{"compound": "θ-CuGa2", "system": "neutral missing Cu atom, 24-atom host supercell, Ga-rich regime", "method": "DFT (PBEsol)", "formation enthalpy [eV]": 0.16}
{"compound": "Hg8S3Se3Te2", "space_group": "P3m1", "system": "As substituting for Se (site 3 of 3), 1 in 9", "method": "DFT-LDA", "cell parameter a [Å]": 4.266, "c-axis lattice parameter [Å]": 28.23, "average distance from the dopant site to its 4 nearest neighbors [Å]": 2.517, "ΔV_atom/V_atom [%]": -0.208}
{"compound": "Pb2FeNbO6", "space_group": "Pmm2, No. 25", "system": "N-on-O substitution (next to 2 Nb), x_N = 8.33%", "method": "DFT (PBEsol)", "remark": "not the ground state; doubtful: the cells may differ in a second way, such as a distortion that only some of them made, so their differences needn't come from the stated change", "average distance from the dopant site to its 2 nearest neighbors [Å]": 1.950}
{"compound": "ScH2Cl", "space_group": "P6/mmm, No. 191", "system": "(11-20) slab, film thickness 7.1 Å", "method": "DFT (PBE)", "EA [eV]": 4.26}